tetragonal V5Si3 (110)/cubic Mg2Sn (110) Schottky contact | r2SCAN+rVV10 with HSE06 band edges (remark: this method failed a lab check: a barrier's change between two metals on one substrate) | electron barrier height 0.13 eV | hole barrier height -0.09 eV